Within r²SCAN+rVV10, Sn₂OF₂ (#12) is found to have a layer ionisation energy of 5.27 eV, a layer electron affinity of 2.37 eV, a layer thickness between outermost nuclei of 3.00 Å, a layer spacing in the crystal of 5.70 Å and a shortest contact between layers of 2.81 Å.

AuAlS2 (Pccm) was studied in r²SCAN+rVV10, where its layer ionisation energy equals 5.33 eV, its layer electron affinity equals 2.96 eV, its layer thickness between outermost nuclei equals 2.55 Å, its layer spacing in the crystal equals 4.53 Å and its shortest contact between layers equals 3.31 Å.

MnSnF4 (C2) was studied in r²SCAN+U+rVV10, where its layer ionisation energy equals 5.86 eV, its layer electron affinity equals 1.60 eV, its layer net moment equals 0.00 μB per formula unit, its layer thickness between outermost nuclei equals 4.91 Å, its layer spacing in the crystal equals 6.27 Å and its shortest contact between layers equals 2.59 Å.

Within r²SCAN+rVV10, BiMo2O7(O3) (P21/m) is found to have a layer ionisation energy of 7.27 eV, a layer electron affinity of 5.52 eV, a layer net moment of 1 μB per formula unit, a layer thickness between outermost nuclei of 5.43 Å, a layer spacing in the crystal of 4.99 Å and a shortest contact between layers of 2.70 Å.

Within r²SCAN+rVV10, Ac(NO₃)(OH)₂ (#4) is found to have a layer ionisation energy of 8.33 eV, a layer electron affinity of 4.00 eV, a layer thickness between outermost nuclei of 8.99 Å, a layer spacing in the crystal of 7.62 Å and a shortest contact between layers of 1.94 Å.

Within r²SCAN+rVV10, Ba(OH)I·4H2O (P-1) is found to have a layer ionisation energy of 6.94 eV, a layer electron affinity of 2.37 eV, a layer thickness between outermost nuclei of 7.39 Å, a layer spacing in the crystal of 8.00 Å and a shortest contact between layers of 2.59 Å.

Within r²SCAN+rVV10, NiSbTe₃ (#12) is found to have a layer ionisation energy of 4.75 eV, a layer electron affinity of 4.68 eV, a layer thickness between outermost nuclei of 5.08 Å, a layer spacing in the crystal of 5.70 Å and a shortest contact between layers of 3.43 Å.

TeSe₂ (#166) was studied in r²SCAN+rVV10, where its layer ionisation energy equals 5.73 eV, its layer electron affinity equals 5.06 eV, its layer thickness between outermost nuclei equals 3.32 Å, its layer strain when freed equals -0.2 %, its layer spacing in the crystal equals 6.26 Å and its shortest contact between layers equals 3.71 Å.